crystal & symmetry & case & method & remark & gallium-69 contact hyperfine constant [MHz] & b(⁶⁹Ga) (axial hf term, A∥ = a + 2b) [MHz] \\
\hline
wurtzite GaN & P6_3mc, No. 186 & pair made of a S-on-N substitution and a Li-on-Ga substitution (SN–LiGa), charge +1, spin 1, about Cs symmetry, nucleus: Ga with 4 N at 1.93 to 1.94 Å, 1.94 Å from the atom with the most spin, mean of 4 alike & PBEsol on HSE06 geometries & the isotropic part lacks core polarization & -37.6 & 1.02 \\